Computed values

With r2SCAN+U, we obtain for CoMnBO5 (P63mc) an E_f of -1.6 eV atom⁻¹.
Calculations on Sr2FeCrO5 (Ima2, orthorhombic) with r2SCAN+U yield an E_f of -2.6 eV atom⁻¹.
Calculations on Zn3Sb2As4 (P21/c, monoclinic) with r2SCAN+rVV10 yield a computed band-gap energy of 0.5 eV.
Calculations on CdZn2BAs4 (I-42m, tetragonal) with r2SCAN+rVV10 yield a volume of 21 Å3/atom.